{"formula": "bare α-MoO3(010)", "case": "ligand transfer O* + SOF2 → O-SOF* + F*, which hands F to a top Mo atom (originally bonded to 6 O), 1.29 nm² cell", "xc": "r2SCAN+rVV10", "remark": "the slab may be too thin", "transition-state Bader charge of the reacting Mo atom [e]": 2.86, "transition-state Bader charge of the reacting O atom [e]": -0.83, "transition-state Bader charge of the reacting S atom [e]": 2.41, "transition-state Bader charge of the reacting F atom [e]": -0.65}
{"formula": "monolayer MoS2 with top-side S vacancies at one per 16 top S sites", "case": "etch step PF3(g) → F (on 2 Mo) + PF2 (near the surface, with no covalent bond to it) (PF3 breaking its P-F bond), A_cell = 1.40 nm²", "xc": "r2SCAN+rVV10", "remark": "charges from the smooth valence density", "transition-state Bader charge q of the reacting molybdenum atom [e]": 1.23, "transition-state Bader charge q of the reacting phosphorus atom [e]": 1.95, "transition-state Bader charge q of the reacting fluorine atom [e]": -0.74}